Simulation summary

Hf2Ti2C3 (C2/m), (3 1 -1) face by r2SCAN meta-GGA → WF 3.65 eV
Ru3Pt3Ga (P-1) by r2SCAN meta-GGA → density 15.84 g cm⁻³, E_compound − E_competing phases 31 meV/atom, cohesive energy of the solid 5.78 eV atom⁻¹, density of states at the Fermi level 0.67 per eV per atom
HfMnB4 (Pbam) by r2SCAN meta-GGA → shear modulus G 208 GPa, Young modulus 485 GPa
Hf10MnSb5 (I422), (0 0 1) face by r2SCAN meta-GGA → γ_surf 1.55 J/m2
KMn4IrAs2 (P4/mmm) by r2SCAN meta-GGA → formation energy from the elements -0.43 eV atom⁻¹
CaTi(BO3)2 (R-3) by AFQMC on cohesion (with the RPA's size correction) → E_coh (AFQMC) 6.55 eV atom⁻¹, relative correlation contribution to the cohesive energy 31 %
YNiZn4 (P63/mmc) by r2SCAN meta-GGA → formation energy from the elements -0.38 eV atom⁻¹
IrVO3 (P21) by r²SCAN+U → formation energy from the elements -1.69 eV atom⁻¹
titanium tritelluride (P21/m), (1 0 0) face by r²SCAN+rVV10 → WF 4.62 eV
RuSiO4 (C2) by r2SCAN meta-GGA → formation energy from the elements -2.04 eV atom⁻¹
NbV3Mn6 (P4/mmm) by r2SCAN meta-GGA → density 6.72 g cm⁻³, E_compound − E_competing phases 16 meV/atom, cohesive energy of the solid 4.11 eV atom⁻¹, density of states at the Fermi level 0.41 per eV per atom
AuZn (P213) by r2SCAN meta-GGA → density 13.72 g cm⁻³, E_compound − E_competing phases -29 meV/atom, cohesive energy of the solid 2.68 eV atom⁻¹, density of states at the Fermi level 0.27 per eV per atom
BaNb2Ni (P4/nmm) by r2SCAN meta-GGA → maximum local magnetic moment 0.09 μB, magnetisation μ_0M 0.05 T, spin polarization ratio at the Fermi energy (absolute value) 4 %
K4FeTe3 (Cc) by r2SCAN meta-GGA → cell volume per atom 40.0 A^3/atom
Na8TiO6 (I-4) by HSE06 hybrid DFT → calculated direct band gap 3.89 eV
Ni2Au2Se5 (P21/m) by r²SCAN+rVV10 (remark: the magnetic order is undecided) → magnetic moment per atom 0.04 μB per atom
MnCu7Al2Si2 (P2/c), (2 1 0) face by r2SCAN meta-GGA → WF 4.37 eV
kesterite copper zinc germanium sulfide, (2 1 3) face by r2SCAN meta-GGA (remark: may be polar) → γ_surf 0.61 J/m2
WNiBe (Pnma), (0 0 1) face, non-spin-polarized by r2SCAN meta-GGA → γ_surf 3.52 J/m2
Fe9Ge (C2) by r2SCAN meta-GGA → calculated band gap 0.00 eV
lithium superoxide (Cccm), (1 1 0) face by r2SCAN meta-GGA → E_vac − E_VBM 5.09 eV
ZrCo3 (R-3m), (01-15) face by r2SCAN meta-GGA → γ_surf 2.34 J/m2
GeSb2S7 (P-1) by r²SCAN+rVV10 → calculated direct band gap 1.50 eV
YAg3PdO4 (P1) by r2SCAN meta-GGA → cell volume per atom 15.7 A^3/atom
LaNiB (P213) by r2SCAN meta-GGA → magnetic moment per atom 0.00 μB per atom
Hf6CrMn3Ga2N2 (Ima2) by r2SCAN meta-GGA → cell volume per atom 15.6 A^3/atom
Li2FeCuAs2 (R3m) by r2SCAN meta-GGA → cell volume per atom 16.0 A^3/atom
SRO (Pnma), (1 2 1) face by r2SCAN meta-GGA → γ_surf 1.39 J/m2
Ca2Mg3CdNiS7 (R3m) by HSE06 hybrid DFT → calculated direct band gap 2.71 eV
S6O18 (R-3) by r²SCAN+D4 → density 2.35 g cm⁻³, E_compound − E_competing phases 17 meV/atom [measured: S6O18 (phase not stated): density = 2.285 g/cm³ (195 K)]
Mn3CuPo4 (P-42m) by r2SCAN meta-GGA → formation energy from the elements -0.23 eV atom⁻¹
Ga2HfTaN5 (Pmc21) by r2SCAN meta-GGA → cell volume per atom 11.5 A^3/atom